First-principles data

Compound & System & Theory & Remark & Result \\
\hline
(001)-oriented o-HfO$_{2}$ (Pca2_1) between two shorted LaNiO$_{3}$(001) electrodes terminated by NiO$_{2}$ planes & 8 cation planes thick, cubic perovskite LaNiO3 strained to fit the film, abrupt single-domain model, polarization counted from cubic fluorite & PBEsol on r2SCAN+rVV10 geometries & not checked against measurements; the electrode is strained by up to 6.6%; an electrode reconstructed; a band edge is near the Fermi level in r2SCAN+rVV10, so carriers may spill into the film & out-of-plane electric field in the film (negative if it opposes the polarization) -1.3 MV/cm \\
W/o-Hf$_{0.5}$Zr$_{0.5}$O$_{2}$/W stack in short circuit ((001)-oriented Pca2_1 film, (110)-oriented metal) & 8 cation planes thick, ordered alloy, bcc W strained to fit the film, abrupt single-domain model, polarization counted from cubic fluorite, with 1/2 H added for each outermost cation at its top interface, polarized toward the top interface & TASK on r2SCAN+rVV10 geometries & not checked against measurements & out-of-plane electric field in the film (negative if it opposes the polarization) 1.0 MV/cm \\
shorted ferroelectric capacitor with P4mm KNbO$_{3}$(001) meeting the terminal Co plane of CoAl(001) at both interfaces & 17 cation planes thick, ending in NbO2, CsCl-type CoAl strained to fit the film, abrupt single-domain model & LDA on r2SCAN+rVV10 geometries & not checked against measurements; sensitive to the k-mesh; carriers spilled into the film in r2SCAN+rVV10, so barriers and fields reflect a pinned band edge, not the interface & out-of-plane electric field in the film (negative if it opposes the polarization) -2.1 MV/cm \\
Mo/o-Hf$_{0.5}$Zr$_{0.5}$O$_{2}$/Mo stack in short circuit ((001)-oriented Pca2_1 film, (110)-oriented metal) & 8 cation planes thick, ordered alloy, bcc Mo strained to fit the film, abrupt single-domain model, polarization counted from cubic fluorite, with Y in place of all the outermost cations and 1/2 O removed for each outermost cation at its top interface, polarized toward the top interface & r2SCAN+rVV10 & not checked against measurements & out-of-plane electric field in the film (negative if it opposes the polarization) -3.5 MV/cm \\
a shorted capacitor of wurtzite Al0.67Sc0.33N (0001) between Ti-ended TiN(111) electrodes & 8 cation planes thick, ordered alloy with zigzag chains of the rarer cation, at -1% biaxial strain, rock-salt TiN strained to fit the film, abrupt single-domain model & r2SCAN+rVV10 & not checked against measurements; the electrode is strained by up to 6.5% & out-of-plane electric field in the film (negative if it opposes the polarization) 6.3 MV/cm \\
a shorted capacitor of monoclinic (P21/c) HfO2 (001) between Si-ended CoSi2(001) electrodes & 8 cation planes thick, clamped to the polar phase's lattice, twofold axis a along the polar phase's long axis, fluorite-type CoSi2 strained to fit the film, abrupt single-domain model & RPBE on r2SCAN+rVV10 geometries & not checked against measurements; the electrode is strained by up to 5.6% & out-of-plane electric field in the film (magnitude) 0.0 MV/cm \\
MFM capacitor at V = 0 (film: Pca21 HfO$_{2}$ (001), both electrodes: TiN (111) with Ti termination) & 6 cation planes thick, rock-salt TiN strained to fit the film, abrupt single-domain model, polarization counted from cubic fluorite & r2SCAN+rVV10 & not checked against measurements; the film is so thin that its interfaces distort its middle & out-of-plane electric field in the film (negative if it opposes the polarization) 0.6 MV/cm \\
a shorted capacitor of polar (Pca21) Hf0.5Zr0.5O2 (001) between Co-ended CoSi2(001) electrodes & 8 cation planes thick, ordered alloy, fluorite-type CoSi2 strained to fit the film, abrupt single-domain model, polarization counted from cubic fluorite & PBEsol in Quantum ESPRESSO on r2SCAN+rVV10 geometries & not checked against measurements; the electrode is strained by up to 5.1% & out-of-plane electric field in the film (negative if it opposes the polarization) 6.2 MV/cm \\
Au/o-Hf$_{0.5}$Zr$_{0.5}$O$_{2}$/Au stack in short circuit ((001)-oriented Pca2_1 film, (111)-oriented metal) & 8 cation planes thick, ordered alloy, fcc Au strained to fit the film, abrupt single-domain model, polarization counted from cubic fluorite & PBEsol on r2SCAN+rVV10 geometries & not checked against measurements; an electrode reconstructed & out-of-plane electric field in the film (negative if it opposes the polarization) -0.3 MV/cm \\
a shorted capacitor of wurtzite AlN (0001) between Ti-ended TiN(111) electrodes & 6 cation planes thick, rock-salt TiN strained to fit the film, abrupt single-domain model & TASK on r2SCAN+rVV10 geometries & not checked against measurements; the film is so thin that its interfaces distort its middle; sensitive to spin & out-of-plane electric field in the film (negative if it opposes the polarization) 3.6 MV/cm \\
shorted ferroelectric capacitor with P4mm BaTiO$_{3}$(001) meeting the terminal Rh plane of RhAl(001) at both interfaces & 17 cation planes thick, ending in TiO2, CsCl-type RhAl strained to fit the film, abrupt single-domain model & PBEsol on r2SCAN+rVV10 geometries & not checked against measurements; the electrode is strained by up to 5.7%; carriers spilled into the film in r2SCAN+rVV10, so barriers and fields reflect a pinned band edge, not the interface & out-of-plane electric field in the film (negative if it opposes the polarization) -1.4 MV/cm \\
tetragonal P42/nmc HfO$_{2}$ (100) film sandwiched between W(110) electrodes under short-circuit conditions & 8 cation planes thick, clamped to the polar phase's lattice, pseudocubic indices, fourfold axis in the plane along the polar phase's long axis, bcc W strained to fit the film, abrupt single-domain model & LDA on r2SCAN+rVV10 geometries & not checked against measurements & out-of-plane electric field in the film (magnitude) 0.1 MV/cm \\